DFT results

Formula	Symmetry	Case	Theory	Remark	Result
NbTaO₅	Pm, #6	substitutional titanium impurity at the niobium site (Ti_Nb), 1 in 4	DFT-LDA	doubtful: it includes the strain energy of another functional's geometry	substitution energy 0.97 eV
Ag₂Li	P3̄m1, #164	(0001) face, 20.6 Å film	r²SCAN	-	work function 3.93 eV